First-principles data

DFT (r2SCAN) predicts that OsNbO₄ in I4₁/a, #88 has a calculated band gap of 0.00 eV.
DFT-PBEsol predicts that Ti₂RuAl in P4/mmm, #123 has a calculated band gap of 0.00 eV.
r²SCAN+rVV10 predicts that Y₂ZrGeSe₆ in P1̄, #2 has a calculated band gap of 0.73 eV.
hybrid DFT (HSE06) gives AlPO₄ in Fddd, #70 a calculated band gap of 7.41 eV. In experiments on AlPO4 (phase not stated), the optical gap is 8.1 eV.
r²SCAN+rVV10 predicts that GeSiN2S in C2 has a calculated band gap of 2.42 eV.
r²SCAN+rVV10 gives SrSn₈ in P3̄m1, #164 (non-spin-polarized) a calculated band gap of 0.00 eV.
HSEsol gives BN in F4̄3m, #216 a calculated band gap of 5.72 eV. Experiment gives it a band gap of 6.0 eV (cubic (zincblende), indirect).
hybrid DFT (HSE06) gives BaMgTe₂ in I4̄2d, #122 a calculated band gap of 2.58 eV.